First-principles data

1. monoclinic Sn2Ge2SeS2Te (space group Pm), Pm site ordering, fraction of unlike pairs = 67%: DFT-PBEsol volume per atom 24 Å³ per atom
2. orthorhombic LiSr2Ge3 (space group Pnnm), -1% [010] uniaxial strain: MACE-MPA-0 (machine-learned potential) volume per atom 25 Å³ per atom